Simulation summary

- monoclinic (P21/c) HfO2 with Sc on 6.25% of the cation sites and compensating vacancies on 1.56% of the O sites, clamped to the polar phase's (001) plane at +2% biaxial strain, in its own lowest orientation, one quasi-random Hf30Sc2O63 cell: r²SCAN+rVV10 (remark: not checked against measurements) mean static permittivity (at fixed strain) 17.0, static permittivity normal to the film (at fixed strain, with its long axis in the film's plane and its twofold axis in the film's plane) 19.1, mean optical permittivity 4.53, lowest principal static permittivity (at fixed strain) 14.5, middle principal static permittivity (at fixed strain) 17.4, highest principal static permittivity (at fixed strain) 19.2
- polar orthorhombic (Pca21) Hf₀.₅Zr₀.₅O₂ with Si on 6.25% of the cation sites, (001) film, -2% epitaxial strain, one Hf₁₅Zr₁₅Si₂O₆₄ SQS supercell: DFT (PBEsol) (remark: not checked against measurements) mean static permittivity (at fixed strain) 26.2, static permittivity normal to the film (at fixed strain) 31.3, mean optical permittivity 5.25, static permittivity along the long axis a (at fixed strain) 19.8, static permittivity along b (at fixed strain) 27.4, static permittivity along the polar axis c (at fixed strain) 31.3
- Hf₀.₅Zr₀.₅O₂ with the monoclinic P21/c structure, Mg acceptors on 3.12% of the cation sublattice, O-site vacancies (1.56%) providing charge compensation, coherent with the (111) plane of the polar phase at +3% biaxial strain, in its own most stable orientation, one SQS supercell (Zr₁₆Hf₁₅MgO₆₃): DFT (PBEsol) (remark: not checked against measurements) mean static permittivity (at fixed strain) 20.6, static permittivity normal to the film (at fixed strain, with its long axis at about 55° to the film's normal, its twofold axis at about 55° to the film's normal and the normal within its obtuse angle) 21.0, mean optical permittivity 5.19, lowest principal static permittivity (at fixed strain) 16.8, middle principal static permittivity (at fixed strain) 21.7, highest principal static permittivity (at fixed strain) 23.3
- polar orthorhombic (Pca21) ZrO₂ with Ge on 9.38% of the cation sites, zero stress, one Zr₂₉Ge₃O₆₄ special quasirandom structure (SQS): r²SCAN+rVV10 (remark: the polar phase is strongly distorted) mean static permittivity (at fixed strain) 31.7, static permittivity along the long axis a (at fixed strain) 20.2, static permittivity along b (at fixed strain) 33.4, static permittivity along the polar axis c (at fixed strain) 41.6
- tetragonal (P42/nmc) ZrO2 with Y on 3.12% of the cation sites and Nb on 3.12% of the cation sites, stress-free, one quasi-random Zr30YNbO64 cell: DFT (PBEsol) (remark: the same calculation in r2SCAN+rVV10 missed its lab check) mean static permittivity (at fixed strain) 51.2, lowest principal static permittivity (at fixed strain) 20.4, middle principal static permittivity (at fixed strain) 63.9, highest principal static permittivity (at fixed strain) 69.3
- perovskite BaTiO3 with 2 interstitial H and 1 Ba vacancy in 8 formula units, lowest arrangement found, stress-free, space group P1, pseudocubic axes a ≤ b ≤ c, single domain at 0 K and fixed strain: DFT (PBEsol) (remark: the same calculation in r2SCAN+rVV10 missed its lab check; the cell is polar, so this may be a frozen ferroelectric's response) mean static permittivity 56.2, static permittivity along a 106, static permittivity along b 32.7, static permittivity along c 30.2
- Hf₀.₅Zr₀.₅O₂ in the tetragonal P42/nmc structure with B replacing 12.5% of the cations, charge-balanced by vacancies on 3.12% of the O sites, zero stress, one Hf₁₄Zr₁₄B₄O₆₂ special quasirandom structure (SQS): DFT-LDA (remark: the same calculation in r2SCAN+rVV10 missed its lab check; the tetragonal cell is distorted, and is tetragonal only on average; the cell is held, and may deform if free) mean static permittivity (at fixed strain) 27.6, lowest principal static permittivity (at fixed strain) 18.9, middle principal static permittivity (at fixed strain) 30.1, highest principal static permittivity (at fixed strain) 33.7
- polar orthorhombic (Pca21) HfO₂ with Ce on 6.25% of the cation sites, zero stress, one Hf₃₀Ce₂O₆₄ special quasirandom structure (SQS): DFT-LDA mean static permittivity (at fixed strain) 22.4, static permittivity along the long axis a (at fixed strain) 20.0, static permittivity along b (at fixed strain) 24.5, static permittivity along the polar axis c (at fixed strain) 22.6
- tetragonal (P42/nmc) ZrO2 with Sc on 6.25% of the cation sites, compensating vacancies on 1.56% of the O sites and uncompensated vacancies on 3.12% of the O sites, stress-free, one quasi-random Zr30Sc2O61 cell: hybrid DFT (HSE06) (remark: the same calculation in r2SCAN+rVV10 missed its lab check) mean static permittivity (at fixed strain) 41.9, lowest principal static permittivity (at fixed strain) 20.2, middle principal static permittivity (at fixed strain) 50.4, highest principal static permittivity (at fixed strain) 55.1
- polar orthorhombic (Pca21) HfO2 with Al on 6.25% of the cation sites and compensating vacancies on 1.56% of the O sites, with the dopants filling adjacent cation planes in turn, normal to the polar phase's b axis, stress-free, Hf30Al2O63 cell: r²SCAN+rVV10 mean static permittivity (at fixed strain) 21.7, static permittivity along the long axis a (at fixed strain) 18.0, static permittivity along b (at fixed strain) 23.3, static permittivity along the polar axis c (at fixed strain) 23.8
- anatase-phase TiO₂ with 1 Ga substituted for Ti and 1 H inserted interstitially in a cell of 8 formula units, space group P1, lowest-energy configuration sampled, fully relaxed at zero pressure, a ≤ b in the parent anatase frame, single domain, strain held fixed, 0 K: DFT-LDA (remark: the same calculation in r2SCAN+rVV10 missed its lab check) mean static permittivity 36.9, static permittivity along a 42.9, static permittivity along b 45.0, static permittivity along c 22.8
- rutile TiO₂ codoped with 1 Be_Ti and 2 Sb_Ti per 8 f.u., energetically most favorable arrangement found, no external stress, P1 space group, axes of the rutile parent cell with a ≤ b, single-domain fixed-cell response at 0 K: DFT (PBEsol) (remark: the same calculation in r2SCAN+rVV10 missed its lab check; the rutile cell is partly reconstructed; the cell is polar, so this may be a frozen ferroelectric's response; undoped rutile TiO2 comes out much too soft) mean static permittivity 39.0, static permittivity along a 35.6, static permittivity along b 40.9, static permittivity along c 40.4
- tetragonal (P42/nmc) Hf0.5Zr0.5O2 with S on 3.12% of the anion sites, stress-free, one quasi-random Hf16Zr16O62S2 cell: DFT (PBEsol) (remark: the same calculation in r2SCAN+rVV10 missed its lab check; the tetragonal cell is distorted, and is tetragonal only on average; the cell is held, and may deform if free; functionals disagree widely) mean static permittivity (at fixed strain) 45.8, lowest principal static permittivity (at fixed strain) 20.6, middle principal static permittivity (at fixed strain) 42.9, highest principal static permittivity (at fixed strain) 73.9
- P42/nmc tetragonal HfO₂ containing 6.25% cerium on the metal sites, coherent with the (001) plane of the polar phase at -2% biaxial strain, in its own most stable orientation, one SQS supercell (Hf₃₀Ce₂O₆₄): r²SCAN+rVV10 (remark: this method missed its lab check; functionals disagree widely) mean static permittivity (at fixed strain) 65.9, static permittivity normal to the film (at fixed strain, with its fourfold axis along the film's normal) 18.1, lowest principal static permittivity (at fixed strain) 18.1, middle principal static permittivity (at fixed strain) 75.5, highest principal static permittivity (at fixed strain) 104.0
- anatase-phase TiO₂ with 1 In substituted for Ti and 1 Li inserted interstitially in a cell of 8 formula units, single-domain Cm phase, lowest-energy configuration sampled, clamped at its stress-free lattice, 0 K, parent anatase axes ordered a ≤ b: DFT-LDA (remark: the same calculation in r2SCAN+rVV10 missed its lab check; functionals disagree over twofold along one direction) mean static permittivity 60.5, static permittivity along a 64.5, static permittivity along b 91.5, static permittivity along c 25.6
- HfO₂ with the monoclinic P21/c structure, Gd acceptors on 6.25% of the cation sublattice, O-site vacancies (1.56%) providing charge compensation, coherent with the (111) plane of the polar phase at -2% biaxial strain, in its own most stable orientation, one SQS supercell (Hf₃₀Gd₂O₆₃): DFT (PBEsol) (remark: not checked against measurements; the monoclinic phase is strongly distorted) mean static permittivity (at fixed strain) 22.2, static permittivity normal to the film (at fixed strain, with its long axis at about 55° to the film's normal, its twofold axis at about 55° to the film's normal and the normal within its acute angle) 22.7, mean optical permittivity 4.92, lowest principal static permittivity (at fixed strain) 17.4, middle principal static permittivity (at fixed strain) 21.6, highest principal static permittivity (at fixed strain) 27.7